Simulation summary

HSE predicts that an adatom of Ni on free-standing monolayer 2H-MoSe2 (remark: not checked against measurements) has a binding energy of the free neutral atom to the sheet (positive if bound) of 1.53 eV.

r2SCAN+rVV10 predicts that germanium adatom on a free-standing trigonal-prismatic (2H) MoS2 monolayer (remark: not checked against measurements) has a binding energy of the free neutral atom to the sheet (positive if bound) of 1.35 eV.

r2SCAN+rVV10 gives Bi adatom on a freestanding 1T-phase HfSe2 monolayer (remark: not checked against measurements) a binding energy of the free neutral atom to the sheet (positive if bound) of 0.36 eV.

r2SCAN+rVV10 predicts that Ni adatom on a freestanding 1T-phase SnSe2 monolayer (remark: not checked against measurements) has a binding energy of the free neutral atom to the sheet (positive if bound) of 4.51 eV.

HSE gives an adatom of Bi on free-standing monolayer PdSe2 (pentagonal) (remark: not checked against measurements) a binding energy of the free neutral atom to the sheet (positive if bound) of 1.20 eV.

rev-vdW-DF2 predicts that the Au-adatom defect on free-standing monolayer SnS in the puckered phase (remark: not checked against measurements) has a binding energy of the free neutral atom to the sheet (positive if bound) of 1.60 eV.

r2SCAN+rVV10 gives an adatom of Se on free-standing monolayer 2H-WSe2 (remark: not checked against measurements) a binding energy of the free neutral atom to the sheet (positive if bound) of 1.26 eV.

rev-vdW-DF2 gives Au/2H-WS2 (adatom on a free-standing monolayer, εxx = εyy = +4%) (remark: not checked against measurements) a binding energy of the free neutral atom to the sheet (positive if bound) of 0.85 eV.

HSE predicts that C_int inside the layer in free-standing InSe monolayer (remark: the same atoms are lower as another defect; not checked against measurements) has a binding energy of the free neutral atom to the sheet (positive if bound) of 2.91 eV.

r2SCAN+rVV10 gives F adatom on a freestanding 1T-phase PtS2 monolayer (remark: not checked against measurements) a binding energy of the free neutral atom to the sheet (positive if bound) of 1.80 eV.

HSE gives interstitial cobalt within the layer of free-standing single-layer 1T-SnS2 (remark: the same atoms are lower as another defect; not checked against measurements) a binding energy of the free neutral atom to the sheet (positive if bound) of 2.00 eV.

r2SCAN+rVV10 predicts that interstitial Te inside the layer in free-standing monolayer GaTe (remark: the same atoms are lower as another defect; not checked against measurements) has a binding energy of the free neutral atom to the sheet (positive if bound) of 1.05 eV.

HSE predicts that an adatom of P on free-standing monolayer 2H-MoTe2 (remark: not checked against measurements) has a binding energy of the free neutral atom to the sheet (positive if bound) of 0.42 eV.

HSE predicts that the S-adatom defect on free-standing monolayer GeS in the puckered phase (remark: not checked against measurements) has a binding energy of the free neutral atom to the sheet (positive if bound) of 2.75 eV.

HSE predicts that interstitial selenium within the layer of free-standing single-layer 1T-PtSe2 (remark: depends on the cell's size; the same atoms are lower as another defect; not checked against measurements) has a binding energy of the free neutral atom to the sheet (positive if bound) of -0.74 eV.

HSE predicts that an adatom of F on free-standing monolayer 1T-ZrSe2 (remark: depends on the cell's size; not checked against measurements) has a binding energy of the free neutral atom to the sheet (positive if bound) of 2.69 eV.

rev-vdW-DF2 gives freestanding monolayer β-antimonene with one adsorbed Cl atom (remark: not checked against measurements) a binding energy of the free neutral atom to the sheet (positive if bound) of 2.18 eV.

rev-vdW-DF2 gives an adatom of Sn on free-standing monolayer h-BN (remark: not checked against measurements) a binding energy of the free neutral atom to the sheet (positive if bound) of 0.52 eV.

rev-vdW-DF2 gives an adatom of Au on free-standing monolayer SnO (remark: not checked against measurements) a binding energy of the free neutral atom to the sheet (positive if bound) of 1.79 eV.

r2SCAN+rVV10 gives an adatom of S on the S face on free-standing monolayer WSSe (Janus 2H) (remark: not checked against measurements) a binding energy of the free neutral atom to the sheet (positive if bound) of 1.88 eV.

HSE predicts that free-standing GaSe monolayer with an Ga adatom (remark: not checked against measurements) has a binding energy of the free neutral atom to the sheet (positive if bound) of 0.58 eV.

HSE predicts that the Au adatom on freestanding monolayer buckled arsenene (remark: not checked against measurements) has a binding energy of the free neutral atom to the sheet (positive if bound) of 1.15 eV.

r2SCAN+rVV10 predicts that Cl adatom on a freestanding 1T-phase HfS2 monolayer (remark: not checked against measurements) has a binding energy of the free neutral atom to the sheet (positive if bound) of 0.76 eV.

r2SCAN+rVV10 predicts that interstitial Zr inside the layer in free-standing monolayer 1T-ZrS2 (remark: depends on the cell's size; a carrier spreads over the cell; the same atoms are lower as another defect; not checked against measurements) has a binding energy of the free neutral atom to the sheet (positive if bound) of 5.05 eV.